Calculated properties

crystal  space group  functional  remark  mixing enthalpy with respect to Pm-3m RuAl and Pm-3m NiAl [meV atom⁻¹]
tetragonal NiRuAl2  P4/mmm  GGA-PBEsol  doubtful: the cell and its end members may not have kept one structure  -72.01